{"compound": "Al3PdSr3Ge2", "space_group": "P-62m", "method": "PBEsol", "formation energy [eV per atom]": -0.6}
{"compound": "SnAg2Pd3", "space_group": "Cmmm", "method": "HSE06", "calculated band gap [eV]": 0.0}
{"compound": "ordered Sn0.5Ge0.4Si0.1", "space_group": "C2", "system": "Al-for-Sn substitution (Al_Sn) (site 4 of 5), on 1 of 15 sublattice sites", "method": "r2SCAN", "density of states within about 0.4 eV of the Fermi level [states/eV per atom]": 0.141}
{"compound": "CaMgN12", "space_group": "F222", "method": "LDA", "remark": "doubtful: it includes the strain energy of another functional's geometry", "energy of mixing from CaN6 and MgN6 in the Fddd structure [meV/atom]": 3.679}
{"compound": "RhWTi2", "space_group": "P4/mmm", "method": "HSE06", "calculated band gap [eV]": 0.0}
{"compound": "Pd2SrBaP2", "space_group": "P-3m1", "method": "LDA", "density of states within about 0.4 eV of the Fermi level [states/eV per atom]": 0.582}
{"compound": "TiAl3-type Pd3Ta", "system": "Cd-for-Pd substitution (Cd_Pd) (site 2 of 2), on 1 of 27 sublattice sites", "method": "SCAN+rVV10", "density of states within about 0.4 eV of the Fermi level [states/eV per atom]": 0.385}
{"compound": "BiZnTi (001) surface", "space_group": "I4/mmm", "system": "film thickness 13.7 Å", "method": "LDA", "work function [eV]": 4.3}
{"compound": "Ag4Pt5", "space_group": "I4/mmm", "method": "HSE06", "calculated band gap [eV]": 0.0}
{"compound": "In7Sn2", "space_group": "P-31m", "system": "Pb substituting for Sn, 1 in 6", "method": "MS-PBEl", "remark": "doubtful: it includes the strain energy of another functional's geometry", "substitution energy [eV]": 0.0}
{"compound": "AlZnCu6", "space_group": "P-6m2", "system": "neutral C interstitial defect (C_i), vs. pure elements, 24 atoms/cell", "method": "BEEF-vdW", "remark": "doubtful: it includes the strain energy of another functional's geometry", "formation energy [eV]": 3.3}
{"compound": "Mg5Rh6Sn", "space_group": "Cmmm", "system": "(010) surface, 19.7 Å film", "method": "PBEsol", "remark": "doubtful", "density of states within about 0.2 eV of the Fermi level [states/eV per atom]": 0.506}